Compound  Symmetry  System  Functional  Remark  Result
Ca2HfS4  Pbam  -  r²SCAN  -  polycrystalline transverse sound velocity 2.892 km s⁻¹; elastic Debye temperature θD 339.0 K
Ti-Mn-Pd compound TiMnPd6  P4/mmm  at 10 GPa  GGA-PBEsol  -  polycrystalline transverse sound velocity 2.924 km s⁻¹; elastic Debye temperature θD 407.2 K
Mn-Ni-Al compound MnNi5Al  P4/mmm  -  GGA-PBEsol  not the ground state  polycrystalline transverse sound velocity 2.897 km s⁻¹; elastic Debye temperature θD 425.3 K
SnGeSi4N8  I-4  -  BEEF-vdW  -  polycrystalline transverse sound velocity 5.054 km s⁻¹; elastic Debye temperature θD 755.2 K
Ti-Cd compound Ti2Cd  P63/mmc  -  HSE03  -  polycrystalline transverse sound velocity 2.729 km s⁻¹; elastic Debye temperature θD 343.3 K
Rh-Ni-Al compound RhNiAl  P3m1  -  GGA-PBEsol  -  polycrystalline transverse sound velocity 3.358 km s⁻¹; elastic Debye temperature θD 474.8 K
Mg2SnSiN4  Ama2  -  PET-OMat-S (machine-learned potential)  -  polycrystalline transverse sound velocity 4.270 km s⁻¹; elastic Debye temperature θD 608.4 K
CsMg3CdP3  Pmm2  on the lattice of CsMg3CdAs3  GGA-PBEsol  -  polycrystalline transverse sound velocity 2.087 km s⁻¹; elastic Debye temperature θD 231.2 K
Ga4AlInN6  R3  -  GGA-PBEsol  -  polycrystalline transverse sound velocity 4.052 km s⁻¹; elastic Debye temperature θD 589.4 K
InAl3PSb3  Pmm2  -  GGA-PBEsol  -  polycrystalline transverse sound velocity 2.550 km s⁻¹; elastic Debye temperature θD 278.8 K; directionally averaged hole effective mass (harmonic mean) 0.154 m_e
Cd2Hg2SeTe3  Cm  -  Stillinger-Weber (force field)  -  polycrystalline transverse sound velocity 1.623 km s⁻¹; elastic Debye temperature θD 169.9 K
La4Pt2Pd2As3P  Cm  Cm order  SevenNet-l3i5 (machine-learned potential)  -  polycrystalline transverse sound velocity 1.903 km s⁻¹; elastic Debye temperature θD 225.9 K
BeZnSeTe  Ima2  -  PET-OMAD-S (machine-learned potential)  -  polycrystalline transverse sound velocity 2.488 km s⁻¹; elastic Debye temperature θD 293.4 K
titanium niobium antimonide TiNbSb  Pnma  -  GGA-PBEsol  -  polycrystalline transverse sound velocity 2.795 km s⁻¹; elastic Debye temperature θD 350.4 K
magnesium lead tin telluride MgPbSn2Te4  Imma  ordered, space group Imma, 62% unlike pairs  PET-OMAD-S (machine-learned potential)  -  polycrystalline transverse sound velocity 1.850 km s⁻¹; elastic Debye temperature θD 196.1 K
Cd5S2Se2Te  P1  -  GGA-PBEsol  -  polycrystalline transverse sound velocity 1.975 km s⁻¹; elastic Debye temperature θD 232.1 K